LDA run on Ca2PtAs2 (C2/m) (remark: doubtful: it includes the strain energy of another functional's geometry) finished: E_form = -1.04 eV atom⁻¹
BEEF-vdW run on triclinic Y4Zr3O12 (P-1), Hf incorporated on the Zr sublattice (HfZr) (site 2 of 2), 1 out of 6 (remark: doubtful: it includes the strain energy of another functional's geometry) finished: substitution energy = -0.32 eV
r2SCAN run on MnGa12 (Im-3) finished: mean density of states in a window of roughly ±0.4 eV centred on E_F = 0.383 states/eV per atom, spin polarization near the Fermi level = -16.70 %, maximum local spin moment = 3.493 μ_B
r2SCAN run on YPtPdIn, film, in (110) orientation,, thickness ~12 Å, Ga replacing the outermost In atoms finished: work function φ = 3.44 eV
PBEsol run on monoclinic pentavanadium octasulfide (V5S8) (C2/m), Nb incorporated on the vanadium sublattice (Nb_V) (site 3 of 3), 1 out of 10 finished: lattice parameter a = 11.15 Å, unit-cell parameter b = 6.538 Å, unit cell dimension c = 7.776 Å, doped-site bond distance d_avg, averaged over the 6 nearest neighbours = 2.445 Å, volume change per atom = 1.449 %
PBEsol run on tetragonal ordered Cd0.25Zn0.75Se (I-42m) finished: volume = 23.7 Å^3/atom
MACE-MPA-0 (machine-learned potential) run on orthorhombic ordered GaP0.5Sb0.5 (Pmc2_1) finished: Voigt–Reuss–Hill shear modulus = 36.38 GPa, polycrystalline Young's modulus (Hill) = 92.07 GPa, Poisson's ratio (Voigt–Reuss–Hill average) = 0.265, empirical Vickers hardness estimate = 5.494 GPa, longitudinal sound velocity v_l (polycrystalline) = 4.848 km/s, transverse acoustic velocity v_T in polycrystalline form = 2.740 km/s
PBEsol run on tetragonal RaPo3 (P4/mbm) finished: directional harmonic mean hole mass ⟨1/m_h*⟩⁻¹ = 0.345 m_e, Voigt–Reuss–Hill shear modulus = 19.26 GPa, polycrystalline Young's modulus (Hill) = 48.13 GPa, elastic modulus C11 = 42.11 GPa, elastic modulus C12 = 25.04 GPa
r2SCAN run on tetragonal AgCd2GaTe4 (I-42m), Pb incorporated on the Ga sublattice (PbGa), 1 out of 4 finished: lattice parameter a = 6.496 Å, unit cell dimension c = 12.81 Å, doped-site bond distance d_avg, averaged over the 4 nearest neighbours = 2.988 Å, volume change per atom = 2.507 %
rVV10 run on TaNbSi2P2 (P4mm) finished: mean density of states in a window of roughly ±0.4 eV centred on E_F = 0.233 states/eV per atom
PBEsol run on D019 trititanium aluminide, Sr incorporated on the Ti sublattice (SrTi), 1 out of 18 finished: substitution energy = 3.32 eV
HSE12s run on orthorhombic Sc3SeS2 (100) (Immm), 3.7 Å slab finished: computed band gap E_g = 0.00 eV